Simulation summary

| Compound | Symmetry | System | Method | Remark | Result |
|---|---|---|---|---|---|
| hexagonal ZrNi6Ge6 | P6/mmm | - | DFT-r2SCAN | - | elastic constant C33 388.6 GPa; elastic constant C44 67.65 GPa; Poisson's ratio (Hill average) 0.315; longitudinal speed of sound in a polycrystal 5.534 km/s; transverse speed of sound in a polycrystal 2.874 km/s; elastic Debye temperature 404.3 K |
| CrPd5Te | P4/mmm | at 4 GPa | DFT-PBEsol | - | volume 16.0 Å³ per atom |
| orthorhombic Ag5Au2SnSb | Imm2 | - | PET-OMat-S (machine-learned potential) | without LO-TO splitting | top optical phonon 127 cm⁻¹ |
| tetragonal K5AgO2Se | P4/mmm | -1% axial strain in the [001] direction | HISS | doubtful | mean electron mass 1.12 electron masses |